transition-state theory on PBEsol with r2SCAN+rVV10's prefactor gives a Cr adatom on Al(111) (remark: the same calculation in r2SCAN+rVV10 missed its lab check on barriers; only a scale, as the barrier is under 3 kT) a Γ_hop per path in the easiest direction at 25 °C of 9.7e+11 s⁻¹, a Γ_hop per path in the easiest direction at 100 °C of 1.1e+12 s⁻¹, a Γ_hop per path in the easiest direction at 250 °C of 1.4e+12 s⁻¹ and a Γ_hop per path in the easiest direction at 400 °C of 1.5e+12 s⁻¹. transition-state theory on RPBE with r2SCAN+rVV10's prefactor gives a Pb adatom on Os(0001) (remark: the same calculation in r2SCAN+rVV10 missed its lab check on barriers; only a scale, as the barrier is under 3 kT) a Γ_hop per path in the easiest direction at 25 °C of 1.1e+11 s⁻¹, a Γ_hop per path in the easiest direction at 100 °C of 1.6e+11 s⁻¹, a Γ_hop per path in the easiest direction at 250 °C of 2.4e+11 s⁻¹ and a Γ_hop per path in the easiest direction at 400 °C of 3.1e+11 s⁻¹. transition-state theory on PBEsol gives an isolated tungsten adatom on the (0001) surface of titanium subjected to 3% tensile biaxial strain (remark: not checked against measurements; functionals disagree on its spin; the prefactor is assumed, and may be tenfold off; only a scale, as the barrier is under 3 kT) a Γ_hop per path in the easiest direction at 400 °C of 8.7e+11 s⁻¹. transition-state theory on r2SCAN+rVV10 predicts that a single Si adatom on diamond(111), with one H on each top C atom (remark: this method missed its lab check on barriers; the prefactor is assumed, and may be tenfold off) has a Γ_hop per path in the easiest direction at 25 °C of 1.5e+11 s⁻¹. transition-state theory on r2SCAN+rVV10 predicts that a N monomer on bare MgO(100) (remark: this method missed its lab check on barriers; assumes that the spin changes freely along the path) has a Γ_hop per path in the easiest direction at 25 °C of 160 s⁻¹, a Γ_hop per path in the easiest direction at 100 °C of 46000 s⁻¹, a Γ_hop per path in the easiest direction at 250 °C of 3.1e+07 s⁻¹ and a Γ_hop per path in the easiest direction at 400 °C of 1.2e+09 s⁻¹. transition-state theory on RPBE with r2SCAN+rVV10's prefactor predicts that a single Rh adatom on Ag(111) (remark: the same calculation in r2SCAN+rVV10 missed its lab check on barriers; only a scale, as the barrier is under 3 kT) has a Γ_hop per path in the easiest direction at 25 °C of 5.4e+11 s⁻¹, a Γ_hop per path in the easiest direction at 100 °C of 6.9e+11 s⁻¹, a Γ_hop per path in the easiest direction at 250 °C of 9.2e+11 s⁻¹ and a Γ_hop per path in the easiest direction at 400 °C of 1.1e+12 s⁻¹. transition-state theory on PBEsol with r2SCAN+rVV10's prefactor predicts that a Zn adatom on Ir(111) (remark: the same calculation in r2SCAN+rVV10 missed its lab check on barriers) has a Γ_hop per path in the easiest direction at 25 °C of 1e+10 s⁻¹, a Γ_hop per path in the easiest direction at 100 °C of 3.1e+10 s⁻¹ and a Γ_hop per path in the easiest direction at 250 °C of 1e+11 s⁻¹. transition-state theory on PBEsol with r2SCAN+rVV10's prefactor gives a single Al atom adsorbed on Cu(111) at a biaxial strain of −1.5% (remark: not checked against measurements; only a scale, as the barrier is under 3 kT) a Γ_hop per path in the easiest direction at 25 °C of 4.3e+11 s⁻¹, a Γ_hop per path in the easiest direction at 100 °C of 6.1e+11 s⁻¹, a Γ_hop per path in the easiest direction at 250 °C of 9.2e+11 s⁻¹ and a Γ_hop per path in the easiest direction at 400 °C of 1.2e+12 s⁻¹. transition-state theory on RPBE with r2SCAN+rVV10's prefactor predicts that an isolated manganese adatom on the (0001) surface of ruthenium subjected to 3% tensile biaxial strain (remark: not checked against measurements) has a Γ_hop per path in the easiest direction at 25 °C of 1.4e+09 s⁻¹, a Γ_hop per path in the easiest direction at 100 °C of 6.2e+09 s⁻¹, a Γ_hop per path in the easiest direction at 250 °C of 3.4e+10 s⁻¹ and a Γ_hop per path in the easiest direction at 400 °C of 8.9e+10 s⁻¹. transition-state theory on PBEsol with r2SCAN+rVV10's prefactor predicts that an isolated nickel adatom on the (110) surface of tungsten subjected to 1.5% tensile biaxial strain (remark: not checked against measurements) has a Γ_hop per path in the easiest direction at 25 °C of 2900 s⁻¹, a Γ_hop per path in the easiest direction at 100 °C of 150000 s⁻¹, a Γ_hop per path in the easiest direction at 250 °C of 1.3e+07 s⁻¹ and a Γ_hop per path in the easiest direction at 400 °C of 1.5e+08 s⁻¹. transition-state theory on PBEsol with r2SCAN+rVV10's prefactor predicts that a single Fe adatom on bare AlN(10-10) (remark: the same calculation in r2SCAN+rVV10 missed its lab check on barriers) has a Γ_hop per path in the easiest direction at 25 °C of 1e+06 s⁻¹, a Γ_hop per path in the easiest direction at 100 °C of 2e+07 s⁻¹, a Γ_hop per path in the easiest direction at 250 °C of 5.9e+08 s⁻¹ and a Γ_hop per path in the easiest direction at 400 °C of 3.8e+09 s⁻¹. transition-state theory on r2SCAN+rVV10 gives a single Mn atom adsorbed on Pt(111) at a biaxial strain of −3% (remark: not checked against measurements) a Γ_hop per path in the easiest direction at 25 °C of 1.6e+10 s⁻¹ and a Γ_hop per path in the easiest direction at 100 °C of 4.5e+10 s⁻¹. transition-state theory on r2SCAN+rVV10 predicts that a single Ge adatom on bare InAs(110) (remark: this method missed its lab check on barriers) has a Γ_hop per path in the easiest direction at 25 °C of 53000 s⁻¹, a Γ_hop per path in the easiest direction at 100 °C of 2.2e+06 s⁻¹, a Γ_hop per path in the easiest direction at 250 °C of 1.5e+08 s⁻¹ and a Γ_hop per path in the easiest direction at 400 °C of 1.6e+09 s⁻¹. transition-state theory on r2SCAN+rVV10 predicts that an isolated Co adatom on Ta(110) with 25% Mg in the top layer (remark: not checked against measurements; functionals disagree on its spin; the added element's arrangement is assumed) has a Γ_hop per path in the easiest direction at 25 °C of 1.1e-07 s⁻¹, a Γ_hop per path in the easiest direction at 100 °C of 0.0010 s⁻¹, a Γ_hop per path in the easiest direction at 250 °C of 33 s⁻¹ and a Γ_hop per path in the easiest direction at 400 °C of 10000 s⁻¹. transition-state theory on HSE06//r2SCAN+rVV10 with r2SCAN+rVV10's prefactor predicts that a single Hf adatom on 1L-MoTe2 (remark: the same calculation in r2SCAN+rVV10 missed its lab check on barriers; the adatom is metastable, as it's lower once it enters or rearranges the surface) has a Γ_hop per path in the easiest direction at 25 °C of 33 s⁻¹, a Γ_hop per path in the easiest direction at 100 °C of 5300 s⁻¹, a Γ_hop per path in the easiest direction at 250 °C of 1.7e+06 s⁻¹ and a Γ_hop per path in the easiest direction at 400 °C of 4.3e+07 s⁻¹. transition-state theory on r2SCAN+rVV10 with PBEsol's prefactor gives a Mg adatom on Rh(110) (remark: this method missed its lab check on barriers; the slab's magnetism may be an artefact) a Γ_hop per path in the easiest direction at 25 °C of 1.1e+09 s⁻¹, a Γ_hop per path in the easiest direction at 100 °C of 5.4e+09 s⁻¹, a Γ_hop per path in the easiest direction at 250 °C of 3.2e+10 s⁻¹ and a Γ_hop per path in the easiest direction at 400 °C of 8.6e+10 s⁻¹. transition-state theory on r2SCAN+rVV10 predicts that Ni/ML-WS2 (single adatom) at 1.5% biaxial tension (remark: this method missed its lab check on barriers) has a Γ_hop per path in the easiest direction at 25 °C of 0.00088 s⁻¹, a Γ_hop per path in the easiest direction at 100 °C of 1.3 s⁻¹, a Γ_hop per path in the easiest direction at 250 °C of 5300 s⁻¹ and a Γ_hop per path in the easiest direction at 400 °C of 540000 s⁻¹. transition-state theory on r2SCAN+rVV10 gives a single V adatom on Si(111), with one F on each top Si atom (remark: this method missed its lab check on barriers; may depend on the cell and k-mesh; assumes that the spin changes freely along the path; an idealized termination; only a scale, as the barrier is under 3 kT) a Γ_hop per path in the easiest direction at 400 °C of 3.3e+11 s⁻¹. transition-state theory on r2SCAN+rVV10 gives a single Mn adatom on monolayer MoS2 under 1.5% of biaxial tension (remark: this method missed its lab check on barriers; may depend on the cell and k-mesh; assumes that the spin changes freely along the path; functionals disagree on its spin) a Γ_hop per path in the easiest direction at 25 °C of 7.5e+07 s⁻¹, a Γ_hop per path in the easiest direction at 100 °C of 6.3e+08 s⁻¹, a Γ_hop per path in the easiest direction at 250 °C of 7.1e+09 s⁻¹ and a Γ_hop per path in the easiest direction at 400 °C of 2.7e+10 s⁻¹. transition-state theory on r2SCAN+rVV10 with rev-vdW-DF2's prefactor gives a Cl monomer on bare RuAl(110) (remark: this method missed its lab check on barriers; the program warned about an electronic state; the slab's magnetism may be an artefact) a Γ_hop per path in the easiest direction at 25 °C of 1.1e+08 s⁻¹, a Γ_hop per path in the easiest direction at 100 °C of 8.2e+08 s⁻¹, a Γ_hop per path in the easiest direction at 250 °C of 8.4e+09 s⁻¹ and a Γ_hop per path in the easiest direction at 400 °C of 3.1e+10 s⁻¹. transition-state theory on HSE06//r2SCAN+rVV10 with r2SCAN+rVV10's prefactor predicts that a single tin atom supported on bare α-Al2O3(0001) (remark: the same calculation in r2SCAN+rVV10 missed its lab check on barriers) has a Γ_hop per path in the easiest direction at 25 °C of 8.6e+06 s⁻¹, a Γ_hop per path in the easiest direction at 100 °C of 9.6e+07 s⁻¹, a Γ_hop per path in the easiest direction at 250 °C of 1.5e+09 s⁻¹ and a Γ_hop per path in the easiest direction at 400 °C of 6.8e+09 s⁻¹. transition-state theory on r2SCAN+rVV10 gives a single Pd adatom on monolayer h-BN (remark: this method missed its lab check on barriers) a Γ_hop per path in the easiest direction at 25 °C of 5.4e+08 s⁻¹, a Γ_hop per path in the easiest direction at 100 °C of 2.6e+09 s⁻¹, a Γ_hop per path in the easiest direction at 250 °C of 1.6e+10 s⁻¹ and a Γ_hop per path in the easiest direction at 400 °C of 4.3e+10 s⁻¹. transition-state theory on rev-vdW-DF2 gives a single Cl atom adsorbed on monolayer 1T-SnS2 (remark: the same calculation in r2SCAN+rVV10 missed its lab check on barriers; the prefactor is assumed, and may be tenfold off) a Γ_hop per path in the easiest direction at 25 °C of 2.4e+07 s⁻¹, a Γ_hop per path in the easiest direction at 100 °C of 3.7e+08 s⁻¹, a Γ_hop per path in the easiest direction at 250 °C of 9e+09 s⁻¹ and a Γ_hop per path in the easiest direction at 400 °C of 5.6e+10 s⁻¹. transition-state theory on r2SCAN+rVV10 predicts that an isolated Co adatom on Mo(110) with 25% Pt in the top layer (remark: not checked against measurements; functionals disagree on its spin; the added element's arrangement is assumed) has a Γ_hop per path in the easiest direction at 25 °C of 59 s⁻¹, a Γ_hop per path in the easiest direction at 100 °C of 9600 s⁻¹, a Γ_hop per path in the easiest direction at 250 °C of 3.2e+06 s⁻¹ and a Γ_hop per path in the easiest direction at 400 °C of 7.9e+07 s⁻¹.